We ran PBEsol ΔSCF on r²SCAN+rVV10 geometries on a surface O atom (bonded to Sn, and to Sn of the adsorbate; accepting an H bond from O; level with the adsorbate-free surface's top heavy atom) beside the adsorbed product of the step (O)2Sn(NMe2)2* + H2O → (O)2Sn(NMe2)(OH)* + HNMe2 (earlier: Sn(NMe2)4 binds at O-H and loses NMe2 as HNMe2, then the grafted group loses NMe2 as HNMe2 to another O-H) on hydroxylated rutile SnO2(110), with 4.7 terminal OH and 4.7 bridging OH per nm² (coverage 0.78 per nm²) (remark: its lab check passed, but had no case like this; one NMe2 had taken a further hydrogen beforehand, which the equation doesn't show; the product may have lower forms) and found that its O 1s BE (vs. E_vac of the adsorbate-free surface, one-point calibration to experiment) is 535.33 eV and its binding energy offset of the oxygen 1s photoemission peak from the substrate's own peak is -0.61 eV. We ran r²SCAN ΔSCF on r²SCAN+rVV10 geometries on a surface O atom (bonded to Si, and to Zr of the adsorbate; 0.2 Å above the adsorbate-free surface's top heavy atom) beside the adsorbed product of the step O-Zr(MeCp)2(OMe)* + O3 → O-Zr(MeCp)(OMe)(MeCpO3)* (earlier: Zr(MeCp)2Me(OMe) binds at O-H and loses Me as CH4) on SiO2(101) (α-cristobalite, single SiOH: 4.9 nm⁻²) (adsorbed at a surface density of 0.61 × 10¹⁴ per cm²) (remark: its lab check passed, but had no case like this; the product may have lower forms) and found that its O 1s BE (vs. E_vac of the adsorbate-free surface, one-point calibration to experiment) is 537.00 eV, its binding energy offset of the oxygen 1s photoemission peak from the substrate's own peak is -0.97 eV, its initial-state term of ΔE_B(O 1s) relative to the substrate line is -0.15 eV and its final-state (screening) contribution to the O 1s binding energy shift from the substrate line is -0.82 eV. We ran PBEsol ΔSCF on r²SCAN+rVV10 geometries on a surface O atom (bonded to 3 Hf, and to Zr of the adsorbate; 1.1 Å below the adsorbate-free surface's top heavy atom) beside the adsorbed product of the step O-H* + ZrCp(NMe2)3 → O-Zr(C5H5)(NMe2)2* + HNMe2 on HfO2(-111) (monoclinic, hydroxylated, 2.3 terminal OH nm⁻² + 2.3 bridging OH nm⁻²) (adsorbed at a surface density of 0.76 × 10¹⁴ per cm²) (remark: its lab check passed, but had no case like this; the product may have lower forms) and found that its O 1s BE (vs. E_vac of the adsorbate-free surface, one-point calibration to experiment) is 535.26 eV and its binding energy offset of the oxygen 1s photoemission peak from the substrate's own peak is -0.09 eV. We ran PBEsol ΔSCF on r²SCAN+rVV10 geometries on a surface O atom (bonded to H and Zn, and to In of the adsorbate; donating an H bond to O; 0.6 Å above the adsorbate-free surface's top heavy atom) beside the adsorbed product of the step O-H* + In(NMe2)3 → O-In(NMe2)2* + HNMe2 on hydroxylated wz-ZnO(0001) (5.6 μ-OH nm⁻²) (adsorbed at a surface density of 0.92 × 10¹⁴ per cm²) (remark: its lab check passed, but had no case like this; the slab has an unscreened polarization field; the slab's own field lowers the top's lines by roughly 0.2 eV against the substrate's; the product may have lower forms) and found that its O 1s BE (vs. E_vac of the adsorbate-free surface, one-point calibration to experiment) is 534.25 eV and its binding energy offset of the oxygen 1s photoemission peak from the substrate's own peak is 0.72 eV. When a surface O atom (bonded to 3 Al; accepting an H bond from O; 2.4 Å below the adsorbate-free surface's top heavy atom) beside intact adsorbed MeOH on α-Al2O3 with a hydroxylated (0001) facet carrying terminal OH at 5.1 nm⁻² and bridged OH at 5.1 nm⁻² (adsorbed at a surface density of 0.73 × 10¹⁴ per cm²) is calculated with r²SCAN ΔSCF on r²SCAN+rVV10 geometries (remark: a bond of the surface opens), the O 1s BE (vs. E_vac of the adsorbate-free surface, one-point calibration to experiment) is 536.41 eV, the binding energy offset of the oxygen 1s photoemission peak from the substrate's own peak is -0.11 eV, the initial-state term of ΔE_B(O 1s) relative to the substrate line is -0.29 eV and the final-state (screening) contribution to the O 1s binding energy shift from the substrate line is 0.18 eV. We ran PBEsol ΔSCF on r²SCAN+rVV10 geometries on an O atom (in C4H14N2OZr; bonded to H and Zr; accepting an H bond from O, donating an H bond to O) of the adsorbed product of the step O-Zr(NMe2)3* + H2O → O-Zr(NMe2)2(OH)* + HNMe2 (earlier: Zr(NMe2)4 binds at O-H and loses NMe2 as HNMe2) on a-Ta2O5 with OH coverage of 4.7 nm⁻² (adsorbed at a surface density of 0.79 × 10¹⁴ per cm²) (remark: its lab check passed, but had no case like this; one small patch, and a learned potential made the glass; the surface is metastable, as it has a lower form; one NMe2 had taken a further hydrogen beforehand, which the equation doesn't show; the product may have lower forms) and found that its O 1s BE (vs. E_vac of the adsorbate-free surface, one-point calibration to experiment) is 536.04 eV and its binding energy offset of the oxygen 1s photoemission peak from the substrate's own peak is 0.70 eV. We ran PBEsol ΔSCF on r²SCAN+rVV10 geometries on a surface O atom (bonded to Cu, and to C and Al of the adsorbate; 1.2 Å above the adsorbate-free surface's top heavy atom) beside reacted AlEt3 (split into C4H10Al (on Cu and O) and C2H5O (with O from the slab, with no bond to the surface)) on clean Cu2O(111) (adsorbed at a surface density of 0.81 × 10¹⁴ per cm²) (remark: its lab check passed, but had no case like this; another termination may be more stable; the surface is metastable, as it has a lower form; other products may be lower) and found that its O 1s BE (vs. E_vac of the adsorbate-free surface, one-point calibration to experiment) is 537.22 eV and its binding energy offset of the oxygen 1s photoemission peak from the substrate's own peak is 1.21 eV. When a surface O atom (bonded to 3 Ti, and to In of the adsorbate; level with the adsorbate-free surface's top heavy atom; one of 2 alike) beside the adsorbed product of the step O-H* + InMe3 → O-InMe2* + CH4 on TiN(111) with a complete O monolayer at the would-be N positions and 1/3 ML of H bound to O (adsorbed at a surface density of 1.08 × 10¹⁴ per cm²) is calculated with PBEsol ΔSCF on r²SCAN+rVV10 geometries (remark: its lab check passed, but had no case like this; an idealized termination; the product may have lower forms), the O 1s binding energy (referenced to the Fermi level, calibrated to one measured line) is 530.64 eV. When a surface O atom (bonded to H and Zr, and to Si of the adsorbate; 0.1 Å above the adsorbate-free surface's top heavy atom) beside intact adsorbed Si2H6 on hydroxylated (-111) face of monoclinic-phase ZrO2 bearing 4.5 bridging OH groups per square nanometer (adsorbed at a surface density of 0.75 × 10¹⁴ per cm²) is calculated with r²SCAN ΔSCF on r²SCAN+rVV10 geometries (remark: its lab check passed, but had no case like this; a bond of the surface opens), the O 1s BE (vs. E_vac of the adsorbate-free surface, one-point calibration to experiment) is 536.62 eV, the binding energy offset of the oxygen 1s photoemission peak from the substrate's own peak is 1.96 eV, the initial-state term of ΔE_B(O 1s) relative to the substrate line is 0.80 eV and the final-state (screening) contribution to the O 1s binding energy shift from the substrate line is 1.16 eV. When an O atom (bonded to 1 Si at 1.60 Å and 1 Ti at 1.82 Å with an angle of 155°; bonded to the added Ti; 3.8 Å into the amorphous SiO2 from the electrode's outer plane) at Ti on Si's site (2.6 Å into the amorphous SiO2 from the electrode's outer plane) in a stack of a-SiO2 between two Ru(0001) contacts (1.1 extra O/nm²) is calculated with r²SCAN ΔSCF (remark: atoms' shifts narrowly missed their lab check; one small model of the interface; the oxide's binding energies are probably too high), the O 1s BE (vs. E_F, calibrated to one measured line) is 530.78 eV. When a surface O atom (bonded to 3 La; 1.0 Å below the adsorbate-free surface's top heavy atom) beside the adsorbed product of the step O-H* + ZnEt2 → O-ZnEt* + C2H6 on hydroxylated hexagonal La2O3(0001) (10.0 OH/nm²) (adsorbed at a surface density of 0.83 × 10¹⁴ per cm²) is calculated with PBEsol ΔSCF on r²SCAN+rVV10 geometries (remark: its lab check passed, but had no case like this; one of several forms of this termination; the surface is metastable, as it has a lower form; the product may have lower forms; a little less sure, as it converged slowly), the O 1s BE (vs. E_vac of the adsorbate-free surface, one-point calibration to experiment) is 532.15 eV. We ran HSE06 ΔSCF on r²SCAN+rVV10 geometries on a surface O atom (bonded to H and Ge, and to Al of the adsorbate; level with the adsorbate-free surface's top heavy atom) beside the adsorbed product of the step O-H* + AlCl3 → O-AlCl2* + HCl on Ge(100)-(2×1), with one OH and one H on each dimer, and every OH on the same side of the row (coverage 0.78 per nm²) (remark: its lab check passed, but had no case like this; the product may have lower forms) and found that its O 1s BE (vs. E_vac of the adsorbate-free surface, one-point calibration to experiment) is 537.62 eV.